DFT results

- barium carbodiimide [Pnnm, No. 58]: the Wannier-Mott model (on r²SCAN's masses and permittivity) exciton binding energy Eb (Wannier–Mott model) 0.745 eV, exciton Bohr radius (Wannier-Mott model) 3.1 Å